Calculated properties

DFT-PBEsol gives perovskite SrTiO3 with 1 Ba for Sr in 4 formula units ((001) film at +2% biaxial strain, space group Pm, pseudocubic axes a ≤ b) (remark: not checked against measurements; functionals give different space groups; for one orientation of the dopants; omits the quantum motion that keeps real SrTiO3 non-polar; includes local shifts around the defects) a polar displacement parallel to a averaged over titanium sites of 0.132 Å, an average polar displacement of Ti along b of 0.132 Å and a mean Ti polar displacement ⟨uc⟩ of 0.000 Å.
DFT-PBEsol predicts that (La, P) co-doped rutile TiO2 with 1 La and 1 P on Ti sites in 8 formula units (energetically most favorable arrangement found, stress-free (P1), referred to the ideal rutile cell with a ≤ b) (remark: not checked against measurements; the rutile cell is partly reconstructed; undoped rutile TiO2 comes out much too soft; includes local shifts around the defects) has a polar displacement parallel to a averaged over titanium sites of 0.022 Å, an average polar displacement of Ti along b of 0.069 Å, a mean Ti polar displacement ⟨uc⟩ of 0.077 Å and a polarization P from ionic displacements and formal charges of 49.5 μC/cm2.